DFT results

According to r²SCAN, monoclinic Fe4Pt3Co (C2/m) has a crystallographic density Dx of 13.39 g cm⁻³, a mean distance to the closest neighbouring atom of 2.604 Å, a cell parameter a of 17.08 Å, a unit-cell parameter b of 2.711 Å, a c-axis lattice parameter of 4.663 Å and a β angle of the conventional unit cell of 94.83 deg.
According to r²SCAN, GaAlSb2 (Pmm2) has a cell parameter a of 4.360 Å, a unit-cell parameter b of 4.360 Å, a c-axis lattice parameter of 18.45 Å, a crystallographic density Dx of 4.832 g cm⁻³ and a mean distance to the closest neighbouring atom of 2.666 Å.
At the GGA-PBEsol level, triclinic NiCoPd2Sb8 (P-1) (+0.75% (001) biaxial strain) shows a N(E) within ~0.4 eV of EF of 0.473 states/eV per atom, a strain energy of 1.547 meV atom⁻¹ and a mean biaxial stress (tension positive) of 1.398 GPa.
At the rev-vdW-DF2 level, rhombohedral CrAs2Se6 (R3) (+0.8% (0001) biaxial strain) shows a lattice strain Δd/d0 of the (0001) planes of -0.383 %.
According to r2SCAN+D4, alpha-SrSiO3 (C2/c) has a calculated smallest direct gap of 5.358 eV.
At the HSE level, rhombohedral Pd2AgCo3Sb6 (R-3) shows a calculated energy band gap of 0.00 eV.
At the LDA level, rhombohedral Cr2Ti2HfN5 (R3m) (+1.6% (0001) biaxial strain) shows a magnetization M of 0.51 μ_B/atom.
At the r²SCAN level, tetragonal Ga2AuPSe2 (I-4m2) shows a median ħω of optical transitions of 3.891 eV.